First-principles data

In6AlP7 [I-4m2] by PBEsol => electron effective mass m* 0.07 m_0
Ca4Nb2S9 [P6_3/m] by PBEsol => electron effective mass m* 0.67 m_0
YScInN3 [Imm2] by mTASK => electron effective mass m* 0.44 m_0
GaAl3As2PSb [Cm] by optPBE-vdW => electron effective mass m* 0.11 m_0
Pt2Si2SO5 [Cm] by rVV10 => electron effective mass m* 1.08 m_0
SrIn2P2 [R-3m] by OFR2 => electron effective mass m* 0.08 m_0
Ca2BiIO6 [R3] by AM05 (remark: doubtful: it relaxed to a cell whose proportions differ from the given one's by over 8%) => electron effective mass m* 0.82 m_0
InSb3STe5 [Pm] by r2SCAN+D3(BJ) (remark: doubtful: the gap is so narrow that the bands may be inverted) => electron effective mass m* 0.16 m_0
MgSbSe2Br [C2/m] by LDA => electron effective mass m* 0.28 m_0
LaScGe2O7 [C2] by optB88-vdW => electron effective mass m* 0.50 m_0
Ga2Al3P2As3 [R3m] by PBEsol => electron effective mass m* 0.34 m_0
Na2CdS2 [P3m1] by PBEsol => electron effective mass m* 0.15 m_0